Simulation summary

Sc2Pt3Si2, (010) film, about 9 Å thick, with Zr for the outermost Sc
functional: PBEsol
⟨dNN⟩: 2.542 angstrom
vertical distance between the top and bottom atoms: 7.300 angstrom
substituent–host nearest-neighbor distance in the film: 2.760 angstrom

SnGe (space group #12), (1 0 0)-oriented surface, 16.1 Å thick
functional: PBEsol
⟨dNN⟩: 2.708 angstrom
film thickness measured between the outermost atomic centers: 14.55 angstrom
shortest interatomic contact: 2.589 angstrom